Simulation summary

Within MS0, a neutral Al vacancy (V_{Al}) (site 1 of 3) in Al₉Ca₂Y (R-3m) (48-atom supercell, referenced to the pure elements) (remark: doubtful: it includes the strain energy of another functional's geometry) is found to have a defect formation energy of 1.43 eV.
A neutral Hf vacancy (V_{Hf}) (site 2 of 2) in Hf₂NbS₁₀Zr₂ (P3m1) (45-atom supercell, referenced to the pure elements) was studied in r2SCAN+D3(BJ) (remark: doubtful: the cells may differ in a second way, such as a distortion that only some of them made, so their differences needn't come from the stated change), where its defect formation energy equals 7.85 eV.
Within PET-OMat-S (machine-learned potential), a neutral Si vacancy (V_{Si}) (9-fold site) in HfRh₆Si₄ (P-6m2) (33-atom supercell, referenced to the pure elements) is found to have a defect formation energy of 3.79 eV.
A neutral La vacancy (V_{La}) (site 2 of 2) in AsGe₅La₈ (I-4) (28-atom supercell, referenced to the pure elements) was studied in PET-MAD-S 1.6 (machine-learned potential), where its defect formation energy equals 3.03 eV.
Within WC, a neutral Ba vacancy (V_{Ba}) (site 2 of 2) in Ba₃O₉PbTi₂ (Amm2) (30-atom supercell, referenced to the pure elements) (remark: doubtful: it includes the strain energy of another functional's geometry) is found to have a defect formation energy of 9.82 eV.
Within HSE06, neutral interstitial Ir (Irᵢ) in Ir₃RhSi₄ (Pm) (32-atom supercell, referenced to the pure elements) (remark: doubtful: it includes the strain energy of another functional's geometry) is found to have a defect formation energy of 2.64 eV.
A neutral Sc vacancy (V_{Sc}) (site 3 of 3) in C₅Sc₈ (C2/m) (Sc-rich limit, 26-atom supercell) was studied in OFR2 (remark: doubtful: it includes the strain energy of another functional's geometry), where its defect formation energy equals 4.36 eV.
A neutral Ta-on-Ti antisite (site 1 of 2) in Ti3Ta2NbRu6 (I4/mmm) (24-atom cell, from the pure elements) was studied in r2SCAN, where its defect formation energy equals 1.21 eV.
A neutral In-on-Mg antisite (In_{Mg}) (next to 4 In, 6 Mg and 2 Zn) in In₂Mg₅Zn (C2/m) (32-atom supercell, referenced to the pure elements) was studied in r2SCAN, where its defect formation energy equals 0.02 eV.
Within r2SCAN+rVV10, a neutral Fe-on-Ca antisite (Fe_{Ca}) in Ca₂FeO₆Sb (P2₁/c) (40-atom supercell, referenced to the pure elements) (remark: not the ground state; doubtful: it includes the strain energy of another functional's geometry) is found to have a defect formation energy of 5.22 eV.
Within PBEsol, a neutral S-on-Se antisite (S_{Se}) (site 1 of 2) in Cd₄SSe₂Te (R3m) (32-atom supercell, referenced to the pure elements) is found to have a defect formation energy of -0.06 eV.
Within PBEsol, a neutral Rb vacancy (V_{Rb}) (5-fold site) in HO₂RbS (C2/m) (40-atom supercell, referenced to the pure elements) (remark: doubtful: the cell isn't fully relaxed) is found to have a defect formation energy of 4.03 eV.
Neutral interstitial K (Kᵢ) in AsCu₃S₄ (P-43m) (32-atom supercell, referenced to the pure elements) was studied in BEEF-vdW (remark: doubtful: it includes the strain energy of another functional's geometry), where its defect formation energy equals 1.96 eV.
Within SevenNet-l3i5 (machine-learned potential), a neutral Nb-on-Co antisite (Nb_{Co}) (site 6 of 6) in Co₈MoNb₃ (Cm) (36-atom supercell, referenced to the pure elements) is found to have a defect formation energy of 0.60 eV.
Neutral interstitial He (Heᵢ) in Ba₂Ga₃Pt₄Sn (P-4m2) (30-atom supercell, referenced to the pure elements) was studied in r2SCAN, where its defect formation energy equals 1.41 eV.
Neutral interstitial Sr (Srᵢ) in Ba₂O₈SrV₂ (R-3m) (26-atom supercell, referenced to the pure elements) was studied in r2SCAN, where its defect formation energy equals 5.12 eV.
A neutral P vacancy (V_{P}) (next to 1 Al and 3 In) in Al₃As₅In₅P₃ (Pm) (32-atom supercell, referenced to the pure elements) was studied in r2SCAN, where its defect formation energy equals 2.76 eV.
A neutral Se vacancy (V_{Se}) (next to 2 Al and 1 Sb) in AlSbSe₄ (C2/m) (36-atom supercell, referenced to the pure elements) was studied in MACE-MPA-0 (machine-learned potential) (remark: doubtful: it includes the strain energy of another functional's geometry), where its defect formation energy equals -0.01 eV.
Within r2SCAN, a neutral O vacancy (next to 3 Pt) in a sheet of SnPt2O6 (27-atom cell, from the pure elements) is found to have a defect formation energy of 2.49 eV.
Within r2SCAN, a neutral Cd-on-Zn antisite (Cd_{Zn}) (site 1 of 4) in CdS₅Zn₄ (Cm) (30-atom supercell, referenced to the pure elements) is found to have a defect formation energy of 0.47 eV.
Within SevenNet-l3i5 (machine-learned potential), a neutral O vacancy (V_{O}) in HIOSr (C2/m) (32-atom supercell, referenced to the pure elements) is found to have a defect formation energy of 4.16 eV.
Within HSE06, neutral interstitial Pt (Ptᵢ) in Pt₂SrZr₂ (I4/mmm) (25-atom supercell, referenced to the pure elements) (remark: doubtful: it includes the strain energy of another functional's geometry) is found to have a defect formation energy of -0.80 eV.
Within BEEF-vdW, a neutral In vacancy (V_{In}) (site 3 of 3) in CoIn₆ (P4/mmm) (In-rich limit, 28-atom supercell) (remark: doubtful: it includes the strain energy of another functional's geometry) is found to have a defect formation energy of 0.04 eV.
Within r2SCAN, a neutral Mo-on-W antisite (Mo_{W}) (site 2 of 4) in MoS₇Se₃W₄ (Cm) (30-atom supercell, referenced to the pure elements) (remark: doubtful: it includes the strain energy of another functional's geometry) is found to have a defect formation energy of -0.34 eV.
A neutral Al vacancy (V_{Al}) (next to 8 Ru) in Al₃B₂Ru₄ (P4/mmm) (36-atom supercell, referenced to the pure elements) was studied in HSE06 (remark: doubtful: it includes the strain energy of another functional's geometry), where its defect formation energy equals 4.41 eV.
A neutral Ti vacancy (V_{Ti}) in CN₂NbTi₂ (I4/mmm) (30-atom supercell, referenced to the pure elements) was studied in OFR2 (remark: doubtful: it includes the strain energy of another functional's geometry), where its defect formation energy equals 3.30 eV.
Within PBEsol, a neutral Ag vacancy (9-fold site) in Sc3Ag4Ge2 (P31m) (27-atom cell, from the pure elements) is found to have a defect formation energy of 0.34 eV.
A neutral P vacancy (V_{P}) in AsIn₄PSb₂ (P-4m2) (32-atom supercell, referenced to the pure elements) was studied in PBEsol, where its defect formation energy equals 2.11 eV.
A neutral In-on-Zn antisite (In_{Zn}) in AgInZn₄ (F-43m) (24-atom supercell, referenced to the pure elements) was studied in r2SCAN (remark: doubtful), where its defect formation energy equals 0.81 eV.
Within vdW-DF2, a neutral Pt-on-Ga antisite (10-fold site) in BaPt2CuGa4 (R-3m) (32-atom cell, from the pure elements) (remark: doubtful: it includes the strain energy of another functional's geometry) is found to have a defect formation energy of -0.27 eV.
Within MACE-MPA-0 (machine-learned potential), a neutral Zn vacancy (site 2 of 2) in Cd3Zn4Se7 (R3) (42-atom cell, from the pure elements) is found to have a defect formation energy of 1.93 eV.
Neutral interstitial Se (Seᵢ) in Cd₅PbS₃Se₃ (Cm) (36-atom supercell, referenced to the pure elements) was studied in MACE-MPA-0 (machine-learned potential), where its defect formation energy equals 1.01 eV.